As4Hg2PbSn (I-42m) was studied in HSE12s, where its electronic density of states near the Fermi level (within about 0.2 eV) equals 0.074 states/eV per atom.
MoN4RuTi2 (P-6m2) was studied in OFR2, where its electronic density of states near the Fermi level (within about 0.2 eV) equals 0.542 states/eV per atom.
Within WC, ZrAgGa2 (P4/mmm) is found to have an electronic density of states near the Fermi level (within about 0.2 eV) of 0.361 states/eV per atom and a ⟨vF⟩ of 6.201 10⁵ m/s.
Within r2SCAN+rVV10, AgGaSSe (C2/m) is found to have an electronic density of states near the Fermi level (within about 0.2 eV) of 0.596 states/eV per atom.
Within DFT-LDA, TaPt2 (Cmcm) (+4.5% shear strain between [001] and [100]) is found to have an electronic density of states near the Fermi level (within about 0.2 eV) of 0.412 states/eV per atom.
MoW3 (Immm) was studied in HSE06 hybrid DFT, where its electronic density of states near the Fermi level (within about 0.2 eV) equals 0.347 states/eV per atom and its ⟨vF⟩ equals 8.605 10⁵ m/s.
CNNb2Ta2 (P3m1) (biaxially strained by +1% in the (0001) plane) was studied in optB86b-vdW, where its electronic density of states near the Fermi level (within about 0.2 eV) equals 0.392 states/eV per atom, its strain energy per atom equals 3.669 meV atom⁻¹ and its average in-plane stress (tensile positive) equals 4.476 GPa.
Au5Nb (Cmmm) was studied in optB86b-vdW (remark: doubtful: the average over energy may be far from the value at the Fermi level itself, and can even change the other way), where its electronic density of states near the Fermi level (within about 0.2 eV) equals 0.879 states/eV per atom.
Within r2SCAN+D3(BJ)+SOC, BaCa4Cd (P4/mmm) ((001) biaxial strain, ε∥ = +3%, ε⊥ = 0) is found to have an electronic density of states near the Fermi level (within about 0.2 eV) of 1.009 states/eV per atom, a strain energy per atom of 9.255 meV atom⁻¹ and an average in-plane stress (tensile positive) of 1.159 GPa.
Within DFT (PBEsol), Ca3Al4Zn2 (P-62m) (remark: doubtful) is found to have an electronic density of states near the Fermi level (within about 0.2 eV) of 0.474 states/eV per atom.
Cr2Ir (Cmcm) was studied in HISS, where its electronic density of states near the Fermi level (within about 0.2 eV) equals 0.466 states/eV per atom.
Al2CuTa3 (Pm) was studied in HSE12+SOC, where its electronic density of states near the Fermi level (within about 0.2 eV) equals 0.403 states/eV per atom.
Br2La (R3m) (biaxially strained by +2.4% in the (0001) plane) was studied in optB88-vdW (remark: doubtful: the average over energy may be far from the value at the Fermi level itself, and can even change the other way), where its electronic density of states near the Fermi level (within about 0.2 eV) equals 1.586 states/eV per atom.
RuSi2Ti (Pmn21) was studied in DFT-LDA, where its electronic density of states near the Fermi level (within about 0.2 eV) equals 0.622 states/eV per atom.
Within MVS, AgInSr (Imm2) (biaxially strained by -2.25% in the (001) plane) is found to have an electronic density of states near the Fermi level (within about 0.2 eV) of 0.539 states/eV per atom.
Within GFN1-xTB (tight binding), SeZr2 (P63/mmc) ((11-20) biaxial strain, ε∥ = +1.5%, ε⊥ = 0) (remark: doubtful: it relaxed to a cell whose proportions differ from the given one's by over 8%) is found to have an electronic density of states near the Fermi level (within about 0.2 eV) of 4.345 states/eV per atom, a strain energy per atom of 6.527 meV atom⁻¹ and an average in-plane stress (tensile positive) of 1.378 GPa.
Cd2HgLaSi (I4mm) was studied in DFT (PBEsol), where its electronic density of states near the Fermi level (within about 0.2 eV) equals 0.272 states/eV per atom, its modulus of rigidity (Hill average) equals 41.34 GPa, its Hill-averaged Young's modulus equals 105.1 GPa, its c11 equals 121.6 GPa, its c12 equals 53.01 GPa and its c13 equals 54.47 GPa.
Within PBEsol+SOC, VS2 (R3m) is found to have an electronic density of states near the Fermi level (within about 0.2 eV) of 0.568 states/eV per atom, a largest local spin magnetic moment μ_spin of 0.724 μB and a maximum absolute local orbital moment of 0.005 μB.
Within rev-vdW-DF2, HfZr2 (P6/mmm) is found to have an electronic density of states near the Fermi level (within about 0.2 eV) of 0.777 states/eV per atom and a ⟨vF⟩ of 3.772 10⁵ m/s.
As2C2Ti3W (P3m1) was studied in DFT (PBEsol) (remark: doubtful: the average over energy may be far from the value at the Fermi level itself, and can even change the other way), where its electronic density of states near the Fermi level (within about 0.2 eV) equals 0.219 states/eV per atom.
Within r2SCAN meta-GGA, Cu3Al5 (Pmm2) is found to have an electronic density of states near the Fermi level (within about 0.2 eV) of 0.315 states/eV per atom.
Within r2SCAN meta-GGA, Al2Ni (I4/mcm) is found to have an electronic density of states near the Fermi level (within about 0.2 eV) of 0.353 states/eV per atom, a free-carrier plasma energy averaged over all directions of 7.018 eV, a free-carrier plasma energy in the ab plane of 7.701 eV, a c-axis unscreened plasma energy of 5.399 eV, a direction-averaged ρλ of 8.979 10⁻¹⁶ Ω m² and an ab-plane ρ × λ of 7.530 10⁻¹⁶ Ω m².
Within BEEF-vdW, SnTi3 (Pm-3m) (biaxially strained by -1.6% in the (001) plane) is found to have an electronic density of states near the Fermi level (within about 0.2 eV) of 1.483 states/eV per atom, a ⟨vF⟩ of 1.905 10⁵ m/s, a strain energy per atom of 1.666 meV atom⁻¹ and an average in-plane stress (tensile positive) of -0.834 GPa.
Within PBEsol+SOC, Ge3PbSi3Sn (Pm) (biaxially strained by +2% in the (001) plane) is found to have an electronic density of states near the Fermi level (within about 0.2 eV) of 0.076 states/eV per atom.
Within AM05, Ag8Re (I4/mmm) (using the RePt8 cell parameters) is found to have an electronic density of states near the Fermi level (within about 0.2 eV) of 0.612 states/eV per atom, a spin polarisation of the electronic states near the Fermi level of -10.18 % and a largest local spin magnetic moment μ_spin of 1.108 μB.
Nb3Cr (Immm) was studied in DFT (PBEsol), where its electronic density of states near the Fermi level (within about 0.2 eV) equals 1.081 states/eV per atom, its ⟨vF⟩ equals 4.170 10⁵ m/s, its modulus of rigidity (Hill average) equals 23.17 GPa, its Hill-averaged Young's modulus equals 66.88 GPa, its ν_VRH equals 0.443 and its polycrystalline longitudinal elastic wave velocity vl equals 5.138 km s⁻¹.
SnTe (Pnma) (biaxially strained by -2% in the (100) plane) was studied in r2SCAN meta-GGA, where its electronic density of states near the Fermi level (within about 0.2 eV) equals 0.030 states/eV per atom.
Zr2CuZn (P4/mmm) (on the lattice of Zr2AuZn) was studied in DFT (PBEsol), where its electronic density of states near the Fermi level (within about 0.2 eV) equals 1.140 states/eV per atom and its ⟨vF⟩ equals 3.197 10⁵ m/s.
AlFe2Ni2 (R-3m) was studied in HISS, where its electronic density of states near the Fermi level (within about 0.2 eV) equals 0.323 states/eV per atom, its spin polarisation of the electronic states near the Fermi level equals -23.56 % and its largest local spin magnetic moment μ_spin equals 3.246 μB.
AuCuSb2 (Amm2) was studied in r2SCAN meta-GGA, where its electronic density of states near the Fermi level (within about 0.2 eV) equals 0.314 states/eV per atom, its ⟨vF⟩ equals 8.139 10⁵ m/s, its free-carrier plasma energy averaged over all directions equals 5.675 eV and its direction-averaged ρλ equals 16.03 10⁻¹⁶ Ω m².
Ru (uniaxially strained by +3% along [0001]) was studied in DFT (PBEsol), where its electronic density of states near the Fermi level (within about 0.2 eV) equals 0.818 states/eV per atom, its ⟨vF⟩ equals 6.477 10⁵ m/s and its stress along the uniaxial loading direction (positive for tension) equals 18.02 GPa.
Within WC, CoGaOsTi (F-43m) (using the TiFeCoGa cell parameters) is found to have an electronic density of states near the Fermi level (within about 0.2 eV) of 0.210 states/eV per atom, a ⟨vF⟩ of 2.291 10⁵ m/s and a largest local spin magnetic moment μ_spin of 0.000 μB.